Computed values

We ran DFT (LDA) on a parallel bilayer of H-MoTe2 sliding from AbA BcB to AbA CaC stacking (under a vertical pressure of 0.5 GPa, sites lettered from the bottom, anions in capitals) (remark: not checked against measurements) and found that its 2D elastic coefficient C11 for an individual layer is 96.5 N/m and its 2D elastic coefficient C12 for an individual layer is 20.2 N/m.